Compound	Symmetry	Method	Calculated density [g/cc]	Decomposition energy ΔEd (compound minus competing phases) [meV/atom]	Cohesive energy of the solid [eV atom⁻¹]	D(EF) [per eV per atom]
Sc2Ti6N7	P4_332	r2SCAN	4.96	19	6.57	0.26